Calculated properties

Compound & System & Functional & Remark & Segregation energy from the same sort of site in bulk TiSi2 (negative if bound) (most stable site) [eV] \\
\hline
interstitial H solute at the (113) twin grain boundary in C54-type TiSi$_{2}$ & 1.4 solute atoms per nm², with a the shortest axis and c the longest & r2SCAN & not checked against measurements & -0.60 \\